La2YNi2 (Cmmm) by MACE-MPA-0 (machine-learned potential) => shear modulus (VRH average) 18.30 GPa, aggregate Young's modulus Y (VRH) 48.95 GPa, ν (Hill average) 0.337, isotropic aggregate V$_{P}$ 3.411 km s⁻¹, shear sound speed (polycrystalline) 1.690 km s⁻¹, Debye characteristic temperature from elastic data 192.9 K
HgPSb (#156) by PET-OMAD-S (machine-learned potential) => shear modulus (VRH average) 14.32 GPa, aggregate Young's modulus Y (VRH) 38.68 GPa, elastic constant C$_{11}$ 76.19 GPa, elastic constant C$_{12}$ 33.24 GPa, elastic constant C$_{13}$ 35.49 GPa, elastic constant C$_{33}$ 43.85 GPa